crystal, symmetry, theory, result
Ca-Mg-Ag-Pb compound Ca3Mg2AgPb3, #187, DFT (r2SCAN), density 5.99 g/cm³; cohesive energy 2.77 eV/atom; states at Fermi level 0.288 per eV per atom
C1 Ca2 N1 O5 Re1, #1, r²SCAN+rVV10, density 3.86 g/cm³; energy above competing phases 277 meV/atom; cohesive energy 5.83 eV/atom